Computed values

1. BiRh4Sr2Sb3 [C222, #21], neutral Rh vacancy (V_Rh) (site 2 of 3), 30-site supercell: DFT-PBEsol DOS near EF (about ±0.4 eV) 0.653 states/eV per atom
2. Al3Pd4Y [R-3m, #166], neutral Pd vacancy (V_Pd) (14-fold site), 32-site supercell: hybrid DFT (HSE06) DOS near EF (about ±0.4 eV) 0.336 states/eV per atom
3. In3NiSc4 [P4/mmm, #123]: DFT-PBEsol DOS near EF (about ±0.4 eV) 0.708 states/eV per atom, spin polarisation in the vicinity of the Fermi level 8.59 %, largest local magnetic moment (spin contribution) 0.318 μB
4. RhRuZrHf [F-43m, #216]: r2SCAN+SOC DOS near EF (about ±0.4 eV) 0.737 states/eV per atom
5. SnGe2 [Pmm2, #25], neutral Ge vacancy (V_Ge) (site 8 of 8), 24-site supercell: DFT (r2SCAN) DOS near EF (about ±0.4 eV) 0.228 states/eV per atom
6. Al7Ni4Co3 [Pm, #6], neutral C interstitial (C_i), 28-site supercell: r2SCAN+rVV10 DOS near EF (about ±0.4 eV) 0.457 states/eV per atom
7. AlGaBa [P3m1, #156]: hybrid DFT (HSE06) DOS near EF (about ±0.4 eV) 0.488 states/eV per atom
8. famatinite-type Cu3SbSe4, Mo at the Cu position (Mo_Cu) (site 1 of 2), doped with 6.67% molybdenum: OFR2 DOS near EF (about ±0.4 eV) 0.412 states/eV per atom
9. Ni3Co2V [Cm, #8]: DFT-PBEsol (remark: doubtful) DOS near EF (about ±0.4 eV) 1.215 states/eV per atom, spin polarisation in the vicinity of the Fermi level -33.97 %, largest local magnetic moment (spin contribution) 1.081 μB, formation energy referenced to the C2/m phases of VNi5 and VCo5 26.84 meV atom⁻¹
10. Hf2Sc7 [P-31m, #162], Y at the Sc position (Y_Sc) (next to 2 Hf and 10 Sc), doped with 4.76% yttrium: hybrid DFT (HSE06) DOS near EF (about ±0.4 eV) 1.123 states/eV per atom
11. Ga5RuHf [P4/mmm, #123], neutral C interstitial (C_i), 28-site supercell: r2SCAN+SOC DOS near EF (about ±0.4 eV) 0.332 states/eV per atom
12. Mo3NbN4 [P3m1, #156], C at the N position (C_N) (site 4 of 8), doped with 12.5% carbon: DFT (r2SCAN) DOS near EF (about ±0.4 eV) 0.401 states/eV per atom